Simulation summary

r²SCAN gives Ti5Fe4Au (space group #123) a formation enthalpy of -0.2 eV per atom. PET-MAD-S 1.6 (machine-learned potential) predicts that Sc2AuAl3 (space group P3m1) has a formation enthalpy of -0.6 eV per atom.